When Ra2TeF2 (space group I4/mmm) is calculated with HSE06, the V/N is 29.2 Å^3/atom.
As measured, unstrained Sn (α, Fd-3m) has a band gap of 0.0 eV (0 K). We ran r2SCAN on alpha-Sn (space group Fd-3m) (+6.75% shear strain between [110] and [001]) and found that its calculated band gap Eg is 0.00 eV.